First-principles data

Calculations on SrGa$_2$Al (space group Pnma) with PBEsol yield an electronic density of states near the Fermi level (within about 0.4 eV) of 0.330 states/eV per atom.

With r²SCAN+D3(BJ)-ATM, we obtain for Sc$_2$Se (space group Pnma) an electronic density of states near the Fermi level (within about 0.4 eV) of 0.840 states/eV per atom.

Calculations on $\mathrm{Cl_{P}}$ in Nb$_4$InC$_2$P (space group P$\bar{6}$m2) (sublattice concentration 1/4) with rev-vdW-DF2 yield an electronic density of states near the Fermi level (within about 0.4 eV) of 0.431 states/eV per atom.

With LDA, we obtain for $\mathrm{Pt_{Pd}}$ in PdAuIn$_2$ (space group P4/mmm) (sublattice concentration 1/8) an electronic density of states near the Fermi level (within about 0.4 eV) of 0.282 states/eV per atom.

Calculations on $\mathrm{Ta_{Mo}}$ (site 1 of 3) in Mo$_3$VS$_3$Te$_5$ (space group P1) (sublattice concentration 1/6) with r²SCAN+SOC yield an electronic density of states near the Fermi level (within about 0.4 eV) of 0.446 states/eV per atom.

With r²SCAN+SOC, we obtain for a neutral Sn vacancy in RuZnSn4 (space group I4/mcm) (24-atom cell) an electronic density of states near the Fermi level (within about 0.4 eV) of 0.279 states/eV per atom.

Calculations on $\mathrm{Ra_{Ba}}$ in Ba$_2$Nb$_5$O$_9$ (space group P4/mmm) (sublattice concentration 1/4) with BEEF-vdW yield an electronic density of states near the Fermi level (within about 0.4 eV) of 0.201 states/eV per atom.

With LDA, we obtain for neutral $\mathrm{Vac_{V}}$ in HfVMn$_4$ (space group F$\bar{4}$3m) (cell size N$_{atoms}$ = 24) an electronic density of states near the Fermi level (within about 0.4 eV) of 1.628 states/eV per atom, a degree of spin polarisation around E$_F$ of 10.12 %, a net μ$_{spin}$ per cell of 7.447 μB and a highest spin moment of any atom of 0.548 μB.

With HSE12s, we obtain for FeCo3Ni3 (space group P63/m) (remark: doubtful: the cells may be in different spin or electronic states, so their differences needn't come from the stated change) an electronic density of states near the Fermi level (within about 0.4 eV) of 0.436 states/eV per atom, a degree of spin polarisation around E$_F$ of -52.12 % and a highest spin moment of any atom of 3.471 μB.

With vdW-DF-cx, we obtain for neutral $\mathrm{V_{Pt}}$ (5-fold site) in La$_2$RuPt$_3$As$_4$ (space group P$\bar{4}$m2) (cell size N$_{atoms}$ = 30) an electronic density of states near the Fermi level (within about 0.4 eV) of 0.584 states/eV per atom.

Calculations on rutile MoO2 (space group P42/mnm) with HSE06 yield an electronic density of states near the Fermi level (within about 0.4 eV) of 0.099 states/eV per atom, a degree of spin polarisation around E$_F$ of 100 % and a highest spin moment of any atom of 1.892 μB.

Calculations on neutral $\mathrm{V_{Cu}}$ in Ag$_7$Cu (space group Cmmm) (cell size N$_{atoms}$ = 32) with HSE06 yield an electronic density of states near the Fermi level (within about 0.4 eV) of 0.217 states/eV per atom.

With LDA, we obtain for Cd substituting for Mg in MgZr2N3 (space group Pnma) (1 in 8) an electronic density of states near the Fermi level (within about 0.4 eV) of 0.169 states/eV per atom.

Calculations on neutral $\mathrm{Vac_{V}}$ (next to 8 V) in V$_3$Ir (space group Fm$\bar{3}$m) (cell size N$_{atoms}$ = 32) with HSE06 yield an electronic density of states near the Fermi level (within about 0.4 eV) of 0.446 states/eV per atom.

Calculations on Ta$_3$Mo$_5$ (space group Cmmm) with HSE06 yield an electronic density of states near the Fermi level (within about 0.4 eV) of 0.466 states/eV per atom.

With optB88-vdW, we obtain for D022 NbAl$_3$ an electronic density of states near the Fermi level (within about 0.4 eV) of 0.171 states/eV per atom.

Calculations on neutral $\mathrm{V_{Ca}}$ (site 1 of 3) in Ca$_3$Y (space group P4/nmm) (cell size N$_{atoms}$ = 32) with LDA yield an electronic density of states near the Fermi level (within about 0.4 eV) of 1.290 states/eV per atom.

Calculations on $\mathrm{Zn_{Al}}$ (site 1 of 4) in SrLa$_3$Al$_8$ (space group P3m1) (sublattice concentration 1/24) with r2SCAN yield an electronic density of states near the Fermi level (within about 0.4 eV) of 0.562 states/eV per atom.

With r²SCAN+SOC, we obtain for $\mathrm{Sc_{Zr}}$ in Zr$_2$Pd$_9$Al (space group P4/mmm) (sublattice concentration 1/4) an electronic density of states near the Fermi level (within about 0.4 eV) of 0.414 states/eV per atom.

With N12-SX, we obtain for NiAgAl$_3$ (space group P3m1) an electronic density of states near the Fermi level (within about 0.4 eV) of 0.173 states/eV per atom.

Calculations on Y$_3$Sn$_7$ (space group Cmmm) with r2SCAN yield an electronic density of states near the Fermi level (within about 0.4 eV) of 0.377 states/eV per atom.

With HSE06, we obtain for Ga substituting for Ge in SrRuFeGe2 (space group I-4m2) (10% Ga) an electronic density of states near the Fermi level (within about 0.4 eV) of 0.276 states/eV per atom, a degree of spin polarisation around E$_F$ of 15.11 %, a net μ$_{spin}$ per cell of 13.16 μB and a highest spin moment of any atom of 3.071 μB.

Calculations on Fe2P-type Pt$_2$Ge with HISS+SOC yield an electronic density of states near the Fermi level (within about 0.4 eV) of 0.164 states/eV per atom.

Calculations on La$_8$As$_3$Se$_5$ (space group R$\bar{3}$m) with HSE06 yield an electronic density of states near the Fermi level (within about 0.4 eV) of 0.377 states/eV per atom.

With r2SCAN, we obtain for $\mathrm{Sn_{Ge}}$ in PdNiGe (space group P4/nmm) (sublattice concentration 1/8) an electronic density of states near the Fermi level (within about 0.4 eV) of 0.224 states/eV per atom.

Calculations on In substituting for Mg in CaMgCu (space group Pbcm) (1 in 8) with r²SCAN+D3(BJ) yield an electronic density of states near the Fermi level (within about 0.4 eV) of 0.476 states/eV per atom.

Calculations on YCuIn$_5$ (space group P4/mmm) with rMS-RPBEl yield an electronic density of states near the Fermi level (within about 0.4 eV) of 0.415 states/eV per atom.

Calculations on $\mathrm{Ga_{Zn}}$ (14-fold site) in HfRh$_4$NiZn$_2$ (space group P4/mmm) (sublattice concentration 1/8) with r2SCAN yield an electronic density of states near the Fermi level (within about 0.4 eV) of 0.454 states/eV per atom, a degree of spin polarisation around E$_F$ of -47.58 %, a net μ$_{spin}$ per cell of 8.814 μB and a highest spin moment of any atom of 1.160 μB.

Calculations on a neutral V-on-Au antisite in V2MoAu (space group P4/mmm) (32-atom cell) with HSE06 yield an electronic density of states near the Fermi level (within about 0.4 eV) of 0.785 states/eV per atom.

Calculations on neutral $\mathrm{Al_{Zn}}$ (12-fold site) in Au$_2$Zn$_2$Al (space group P2/c) (cell size N$_{atoms}$ = 30) with PBEsol+D3(BJ) yield an electronic density of states near the Fermi level (within about 0.4 eV) of 0.276 states/eV per atom.

With r2SCAN, we obtain for $\mathrm{W_{Ta}}$ in Ta$_2$Fe$_3$Ni (space group R$\bar{3}$m) (sublattice concentration 1/8) an electronic density of states near the Fermi level (within about 0.4 eV) of 0.897 states/eV per atom, a degree of spin polarisation around E$_F$ of -4.64 %, a net μ$_{spin}$ per cell of 14.52 μB and a highest spin moment of any atom of 1.772 μB.

With r2SCAN, we obtain for $\mathrm{Cu_{Hf}}$ (13-fold site) in Hf$_3$Te$_2$ (space group I4/mmm) (sublattice concentration 1/15) an electronic density of states near the Fermi level (within about 0.4 eV) of 0.510 states/eV per atom.